Calculated properties

| Compound | Space group | Theory | Result |
|---|---|---|---|
| Li2PuSn3Se6 | C2/m | r²SCAN+rVV10 | hole effective mass at 13° from the c* axis 0.72 m_e; mh at 13° to [100] 1.1 m_e; effective hole mass parallel to b 2.2 m_e |
| orthorhombic Cr₂O₂ClF | Pmm2, no. 25 | hybrid DFT (HSE06) | max. abs. magnetic moment per Cr atom (within atomic spheres) 2.48 μB |
| rhombohedral Cs₆NpO₆ | R3̄, no. 148 | r²SCAN shifted to the HSE06 gap | index of refraction at 589 nm for light polarized perpendicular to the c-axis 1.87; nc(589 nm) 1.85 |
| trigonal Pd₇Pt₂ | P3̄1m, no. 162 | DFT (r2SCAN) | total magnetic moment per atom 0.4 μB/atom |